DD-PBE0 on HSE06 geometries predicts that the V_Ga defect in β-Ga2O3 (C2/m) (charge +1, spin 1, on the Ga site with 4 O at a mean 1.84 Å, about C1 symmetry, nucleus: Ga with 6 O at 1.91 to 2.17 Å, 4.48 Å from the atom with the most spin) (remark: a lower, rearranged state exists; the state is in doubt; the isotropic part lacks core polarization) has a ⁶⁹Ga isotropic hyperfine coupling of -10.6 MHz and an anisotropic part (A∥ − a_iso)/2 of the ⁶⁹Ga hyperfine interaction of 0.66 MHz. DD-PBE0 on HSE06 geometries predicts that the Fe_i defect in hexagonal GaN (charge +2, spin 2, about Cs symmetry, nucleus: Ga with 4 N at 1.85 to 2.07 Å and 1 Fe at 2.40 Å, 2.4 Å from the atom with the most spin, mean of 2 alike) (remark: the isotropic part lacks core polarization) has a ⁶⁹Ga isotropic hyperfine coupling of -19.5 MHz and an anisotropic part (A∥ − a_iso)/2 of the ⁶⁹Ga hyperfine interaction of 0.97 MHz. r2SCAN on HSE06 geometries gives Sn on In's site next to Zn on Ga's site in InGaZnO4 (P2/m) (Ga and Zn ordered in rows, charge +1, spin 1/2, on the In site with 6 O at a mean 2.19 Å, about Cs symmetry, nucleus: Ga with 5 O at 1.89 to 2.00 Å, 1.94 Å from the atom with the most spin) (remark: the isotropic part lacks core polarization; in a test radical the isotropic part was over 25% off the all-electron value) a ⁶⁹Ga isotropic hyperfine coupling of -62.0 MHz and an anisotropic part (A∥ − a_iso)/2 of the ⁶⁹Ga hyperfine interaction of 0.77 MHz.